When the etch step (*Si)2SiCl2 + F2(g) → (*Si)SiCl2F + *SiF (F2 breaking the Si-Si back bond; once the site has reacted with 1 Cl2) on Si(111), with one Cl on each top Si atom (1.15 nm² cell) is calculated with HSE06-D3(BJ)//r2SCAN+rVV10 (remark: r2SCAN+rVV10 missed its lab check on barriers; a lower path may exist; a structure isn't fully relaxed; an adsorbed atom starts beneath the surface; includes the strain of a crowded layer), the activation barrier (from the adsorbed state) is 0.79 eV, the transition-state energy (relative to the separated reactants) is 0.77 eV and the overall barrier (largest rise from any state to a later one) is 0.79 eV.
When the reaction SiMe2(NMe2)2 → C6H17N2Si* + H* (by C-H scission; SiMe2(NMe2)2 = bis(dimethylamino)dimethylsilane) on clean (0001) facet of Ru (1.01 nm² cell, gas at 10 Pa) is calculated with transition-state theory on rev-vdW-DF2//r2SCAN+rVV10 (remark: this method missed its lab check on sticking probabilities), the Arrhenius activation energy of the reaction from the adsorbed state (250 °C) is 0.14 eV, the log10 of the rate constant of the reaction from the adsorbed state in s⁻¹ (250 °C) is 10.9, the log10 of the reverse rate constant in s⁻¹ (250 °C) is 5.0 and the log10 of the reaction probability per collision (250 °C) is 0.0.
We ran r2SCAN on interstitial O in amorphous In-Ga-Zn oxide (In:Ga:Zn = 4:1:1) (at a site where it rests at charge 0 as a peroxide ion, with O bonded to In at 2.32 Å, In at 2.35 Å, Zn at 2.49 Å, and O bonded to In at 2.24 Å, In at 2.27 Å, In at 2.62 Å) (remark: a learned potential made the glass; not checked against measurements, and a related check on crystals missed; a single hole may be bound too weakly; one site in one model; includes a lasting rearrangement of the glass) and found that its transition level below conduction band (0/-1) is 0.18 eV, its transition level below conduction band (-1/-2) is 0.53 eV, its transition level above valence band (0/-1) is 1.10 eV and its transition level above valence band (-1/-2) is 0.74 eV.
We ran r2SCAN on r2SCAN+rVV10 geometries on an O atom (bonded to C, and to Al of the surface) of intact adsorbed EtCOOH on pristine (0001) facet of α-phase Al2O3 (coverage 0.73 per nm²) (remark: at best metastable, as a reacted form is lower; less sure, as electrons probably drifted into a level that the hole pulls down) and found that its Bader charge of O (with the core hole, counting its charge) is -0.75 e and its adsorbate's gain of Bader electrons with the core hole (which overstates the charge transfer) is 0.13.
We ran r2SCAN+rVV10 on B-substituted wurtzite Al0.67Sc0.33N (16.7% cation-site substitution) ((0001) film at -2% biaxial strain, one quasi-random Al24Sc16B8N48 cell, uniform polarization reversal through the layered hexagonal structure) and found that its spontaneous polarization (half the charge switched along c) is 113.2 μC/cm², its mean travel of the anions relative to the cations is 1.024 Å and its effective charge of an anion over its travel is -2.95 e.
We ran HISS on a regular Sn-Al bond with added H near the interface of amorphous Al2O3 on SnO(001) (0.7 Å into the SnO from interface 1) (remark: one site in one model; shallow levels aren't counted; the passivant doesn't stay bonded at the defect; the defect moves or rebonds away from this site) and found that its stable charge across the gap of SnO is 1 e.
We ran HSE06 on r2SCAN geometries on Sb-doped 3C-SiC (F-43m) with 3.12% of the C sites substituted (1.5×10²¹ cm⁻³) (periodic array of neutral dopants, at the undoped r2SCAN lattice, no spin-orbit coupling) (remark: this method missed its lab check) and found that its theoretical change in the band gap on doping (between the host-like band edges) is -0.589 eV.
When the reaction EtOH → C2H5O* + H* (by C-H scission; EtOH = ethanol) on clean (111) facet of Cu (0.88 nm² cell, gas at 10 Pa) is calculated with transition-state theory on r2SCAN+rVV10 (remark: this method missed its lab check on sticking probabilities; assumes that the H is carried off; with estimated vibrations), the log10 of the net rate per site in s⁻¹, ignoring competing reactions (150 °C) is -6.0, the log10 of the net rate per site in s⁻¹, ignoring competing reactions (250 °C) is -4.7, the log10 of the net rate per site in s⁻¹, ignoring competing reactions (350 °C) is -3.7 and the log10 of the net rate per site in s⁻¹, ignoring competing reactions (450 °C) is -3.0.
We ran DD-r2SCAN on Sc substituting for Mg (Sc_Mg) in MgO (in its lowest form at each charge) (remark: not checked against measurements) and found that its transition level above valence band (+1/0) is 7.39 eV, its pressure coefficient of the transition level's height above the valence band (+1/0) is 12 meV/GPa and its pressure coefficient of the transition level's depth below the conduction band (+1/0) is 53 meV/GPa.
When the etch step *Nb + *Br → NbBr(g) (the Nb is an adatom, and takes Br from the terrace) on Nb(110) at a terrace loading of 0.8 Br/nm² (1.23 nm² cell) is calculated with transition-state theory on rev-vdW-DF2//r2SCAN+rVV10 (remark: not checked against measurements; its electronic state is in doubt; the products lie above the transition state; the saddle may be that of another motion), the log10 of the rate constant of crossing the barrier in s⁻¹ (25 °C) is 5.7, the log10 of the rate constant of crossing the barrier in s⁻¹ (250 °C) is 8.6 and the log10 of the rate constant of crossing the barrier in s⁻¹ (600 °C) is 10.1.
When the conversion of aqueous [Hg(NH3)2(H2O)2]²⁺ to [Hg(NH3)3(H2O)2]²⁺ by uptake of one NH3 is calculated with PBE0-D3(BJ)/SMD//B3LYP-D4 with 12 explicit outer waters (remark: the same calculation in ωB97M-V/SMD missed its lab check; the method's mean absolute error on like measurements is 2.2 log units), the log10 of the binding constant at 25 °C is 2.6.
We ran ωB97M-V//ωB97X-D3(BJ) on gaseous FeS2 (name: iron disulfide) (remark: a ground state's spin is unsure; spin-contaminated) and found that its change in the cation's energy on relaxing from the neutral's geometry (the cation is rearranged) is -2.45 eV and its change in the anion's energy on relaxing from the neutral's geometry is -0.35 eV.
When wurtzite AlN with 12.5% Mg and 12.5% Sn on the cation sublattice (stress-free, one quasi-random Al36Mg6Sn6N48 cell, single domain) is calculated with r2SCAN (remark: not checked against measurements), the elastic constant C11 is 347 GPa, the elastic constant C12 is 127 GPa, the elastic constant C13 is 101 GPa, the elastic constant C33 is 316 GPa and the elastic constant C44 is 103 GPa.
When a free-standing 0.6 nm diameter [100] nanowire of CoSi2 in Fm-3m (12 atoms per repeat, as Co4Si8, 300 K, current along the wire) is calculated with RPBE on rescaled r2SCAN geometries (remark: not checked against measurements; partly reconstructed from the ideal cut), the ballistic conductance (Fermi level shifted by -0.2 eV) is 1.80 G₀, the ballistic conductance (Fermi level shifted by -0.1 eV) is 1.72 G₀, the ballistic conductance (Fermi level shifted by +0.1 eV) is 0.900 G₀ and the ballistic conductance (Fermi level shifted by +0.2 eV) is 0.940 G₀.
We ran HSE06 + transition-state theory with r2SCAN prefactors on an O vacancy in amorphous In-Ga-Zn oxide (In:Ga:Zn = 3:1:1) (mean over sites) (remark: a learned potential made the glass; not checked against measurements) and found that its log10 of the lowest-barrier hop's rate per second (charge +2, the vacancy moves, at 100 °C) is 5.3, its log10 of the lowest-barrier hop's rate per second (charge +2, the vacancy moves, at 250 °C) is 7.4 and its log10 of the lowest-barrier hop's rate per second (charge +2, the vacancy moves, at 400 °C) is 8.7.
We ran r2SCAN+rVV10 on the reaction Si-O + NH3 → Si-NH2 + H-O of one molecule with one Si-O bond in bond-switching model of amorphous SiO2 at normal density (at one 1.63 Å bond picked for a low transition state, with the attacked Si bonded to 4 O, and the leaving O to 2 Si at an angle of 131° to the bond, with the molecule beside it, before it reacts) (remark: the glass is a bond-switching model) and found that its distance from the attacked Si to the leaving O is 1.68 Å, its distance from the attacked Si to the molecule's N is 2.04 Å, its distance from the molecule's N to the transferred H is 1.02 Å and its distance from the leaving O to the transferred H is 2.47 Å.
When the breakup of the free negative ion ZrCl(OH)3⁻ into Zr(OH)3 and Cl⁻ fragments is calculated with ωB97M-V//ωB97X-D3(BJ) (remark: not checked against measurements; the ion is at best metastable; a dipole-bound anion wouldn't show in this basis), the dissociation energy at 0 K is 1.54 eV.
When random vacancies on the Si sublattice of TiSi2 in #70 (2.9 per 100 lattice sites, or 4% of the Si sites) is calculated with PBEsol, the shortest distance from Ti to the nearest Ti is 3.08 Å, the shortest distance from Ti to the nearest Si is 2.50 Å and the shortest distance from Si to the nearest Si is 2.42 Å.
When regular hafnium-oxygen bond near the interface of amorphous HfO2 on amorphous Al2O3 (1.3 Å into the amorphous HfO2 from interface 1, total charge 0, reaction: Hf-O + H2 → Hf-H + H-O) is calculated with RPBE (remark: one path at one site in one model; the bonds that change differ from those named; not checked against measurements), the energy of the initial state relative to the neutral site alone and H2 in the gas is 1.66 eV, the energy of the transition state relative to the neutral site alone and H2 in the gas is 1.81 eV and the energy of the final state relative to the neutral site alone and H2 in the gas is 1.11 eV.
When the Wulff shape of cubic (fluorite, Fm-3m) CeO2 (bare, built from the faces (100), (110), (111)) is calculated with r2SCAN+rVV10 (remark: not checked against measurements), the area share of the (111) faces is 100 %, the area share of the (100) faces is 0.0 % and the area share of the (110) faces is 0.0 %.
We ran HSE06 on r2SCAN geometries on an H atom (neighbours In at 1.73 Å (which has 4 O); nearest O at 2.27 and 2.79 Å) at an O vacancy holding one H (charge +1; as H on metal; the missing O was bonded to 3 Ga and 1 Zn; nearest metals Ga at 2.1 Å, Zn at 2.2 Å, Ga at 2.4 Å, Ga at 2.5 Å and Ga at 3.1 Å) in a-InGaZnO4 (low density, 5.53 g/cc) (remark: such values missed their lab check, which had only other elements; a learned potential made the glass; the structure isn't a minimum in HSE06) and found that its quadrupole coupling C_Q of ²H is 0.053 MHz and its field-gradient asymmetry η is 0.05.
We ran r2SCAN on an In atom (bonded to 5 O; to 6 O without the defect; 3.34 Å from the defect) at an O vacancy holding one H (charge -1; as H on metal; the missing O was bonded to 3 In and 1 Ga; nearest metals In at 1.8 Å, In at 2.4 Å, Ga at 2.6 Å, In at 3.5 Å and In at 3.6 Å) in amorphous In-Ga-Zn oxide (In:Ga:Zn = 2:1:1) (remark: not checked against measurements; a learned potential made the glass; it may ionize in a larger cell; metals trap two of the electrons, and in HSE06 such forms are almost never as stable as charge +1; includes a lasting rearrangement of the glass; without the cell's charged background, about 0.2 eV higher per unit of positive charge; with the core hole its sign may differ) and found that its initial-state In 1s binding-energy shift (relative to its element's mean in the defect-free film) is -0.07 eV and its initial-state In 1s binding-energy shift (relative to the same atom without the defect) is 0.18 eV.
When a Fe interstitial (Fe_i) in GaN (charge +1, spin 3/2, about C3v symmetry, nucleus: Ga with 4 N at 1.94 to 1.95 Å, 4.04 Å from the atom with the most spin, mean of 3 alike) is calculated with HSE06, the quadrupole coupling eQVzz/h of ⁶⁹Ga is 5.81 MHz, the field-gradient asymmetry η is 0.33, the net spin on the atom (in its Voronoi cell) is 0.009 electrons, the net s spin on the atom (in its PAW sphere) is 0.005 electrons and the net p spin on the atom (in its PAW sphere) is 0.005 electrons.
When Sc substituting for W (Sc_W) in 2H-WS2 in #194 (in the growth that favours it most, with chemical potentials relative to the elements of -5.54 eV for Sc and -2.74 eV for W) is calculated with r2SCAN+rVV10 with HSE06 band edges (remark: the defect may not keep this charge in a larger cell; not checked against measurements), the formation energy with Fermi level at valence band top (charge +1) is 3.11 eV.
We ran rev-vdW-DF2 on B substituting for one Cu atom at a depth of 3.5 Å in Al-terminated θ-CuAl2(001) and found that its height of B above the clean surface's top atoms is -3.65 Å, its displacement of B from the lattice site is 0.18 Å, its distance from B to the nearest Cu is 2.16 Å, its distance from B to the nearest Al is 2.51 Å, its Bader charge of B is -1.72 e and its largest displacement of a host atom is 0.42 Å.
When Mn impurity in Ti2N in #136 (rich limits set by the pure elements or spontaneous vacancies, ignoring other compounds) is calculated with optB86b-vdW on r2SCAN geometries (remark: the same calculation in r2SCAN missed its lab check), the equilibrium activation energy of diffusion by Ti vacancies, from its most stable site (Ti-rich) is 5.83 eV and the equilibrium activation energy of diffusion by Ti vacancies, from its most stable site (N-rich) is 3.66 eV.
When a H interstitial (H_i) in ZnO (charge +1, no free-carrier scattering, averaged over directions) is calculated with HSE06 (partly with r2SCAN force constants) + T-matrix and Boltzmann transport (remark: the same calculation in r2SCAN missed its lab check on dopants that give free carriers; the defect's scattering is probably a little low; rough, as an atom is too loosely held to be harmonic), the threshold defect concentration (lowering the lattice thermal conductivity at 300 K by 10%) is 7.4e+18 cm⁻³ and the threshold defect concentration (lowering the lattice thermal conductivity at 300 K by 50%) is 1.7e+20 cm⁻³.
We ran r2SCAN on HSE06 geometries on Al substituting for Zr (Al_Zr) in ordered Hf0.5Zr0.5O2 in #7 (polar orthorhombic phase, Hf and Zr in alternate (001) planes, charge 0, spin 1/2, about C1 symmetry, nucleus: Zr with 7 O at 2.04 to 2.29 Å, 3.68 Å from the atom with the most spin) (remark: a lower, rearranged state exists; the isotropic part is numerically unsure by about 3 MHz; the isotropic part lacks core polarization; in a test radical the isotropic part was over 25% off the all-electron value) and found that its isotropic ⁹¹Zr hyperfine coupling a is 3.10 MHz.
We ran r2SCAN+rVV10//rev-vdW-DF2 on the sublimation Cu2(C14H25N2O)2(s) → Cu2(C14H25N2O)2(g) (C14H25N2O has SMILES COC(=NC1CCCCC1)[N-]C1CCCCC1) (molecular crystal, space group P21/c, 2 formula units per primitive cell) (remark: the same calculation in rev-vdW-DF2 missed its lab check on differences between like compounds) and found that its static sublimation energy (no vibrations) is 222.3 kJ/mol and its sublimation enthalpy at 298 K is 219.2 kJ/mol.
We ran HSE06 on r2SCAN geometries on an O atom (bonded to 2 In, 1 Ga and 1 Zn; 2.78 Å from the defect) at interstitial H (charge -1; as H on metal; nearest metals Zn at 1.7 Å, In at 2.0 Å, Zn at 2.4 Å, Zn at 3.1 Å and Ga at 3.3 Å) in amorphous In-Ga-Zn-O (In:Ga:Zn = 1:1:4) (remark: such values missed their lab check; a learned potential made the glass; usually not the lowest form at this charge) and found that its quadrupole coupling C_Q of ¹⁷O is -1.79 MHz.
When gaseous Te(OH)(OMe)⁺ (doublet, cation of: hydroxo(methoxo)tellurium) is calculated with ωB97X-D3(BJ), the zero-point energy is 1.496 eV, the lowest harmonic wavenumber is 52 cm-1 and the highest harmonic wavenumber is 3796 cm-1.
We ran r2SCAN on r2SCAN+rVV10 geometries on a Bi atom (bonded to 3 N) of gaseous tris(dimethylamido)bismuth (Bi(NMe2)3) (isolated molecule) and found that its Bader charge of Bi (ground state) is 1.41 e and its Bader charge of Bi (with the core hole, counting its charge) is 1.67 e.